PtCu2Au in Cmmm; DFT (r2SCAN); Cu–Au nearest-neighbor distance: 2.65 angstrom; Pt–Cu nearest-neighbor distance: 2.65 angstrom
NbMoMn4 in F-43m; DFT (r2SCAN); minimum Mn–Mn interatomic distance: 2.47 angstrom; Mo–Mn nearest-neighbor distance: 2.90 angstrom; Nb–Mn nearest-neighbor distance: 2.90 angstrom
MgRb3Cs3Cl8 in R-3m; r2SCAN+rVV10; Mg–Cl nearest-neighbor distance: 2.57 angstrom; Rb–Cl nearest-neighbor distance: 3.21 angstrom; Cs–Cl nearest-neighbor distance: 3.38 angstrom
BiAl2Te4 in I4/m; r2SCAN+rVV10; Al–Te nearest-neighbor distance: 2.64 angstrom; Bi–Te nearest-neighbor distance: 3.17 angstrom
Sc7Pt2Se2 in Imm2; DFT (r2SCAN); Sc–Pt nearest-neighbor distance: 2.65 angstrom; Sc–Se nearest-neighbor distance: 2.77 angstrom
Mg2Rb2TeO6 in C2/m; DFT (r2SCAN); Te–O nearest-neighbor distance: 1.95 angstrom; Mg–O nearest-neighbor distance: 2.11 angstrom; Rb–O nearest-neighbor distance: 2.80 angstrom
Sc4CoCu2Al in R-3m; DFT (r2SCAN); Sc–Co nearest-neighbor distance: 2.64 angstrom; Sc–Cu nearest-neighbor distance: 2.73 angstrom; Sc–Al nearest-neighbor distance: 2.88 angstrom
K3Bi2ScS6 in C2/m; r2SCAN+rVV10; Sc–S nearest-neighbor distance: 2.64 angstrom; Bi–S nearest-neighbor distance: 2.82 angstrom; K–S nearest-neighbor distance: 3.11 angstrom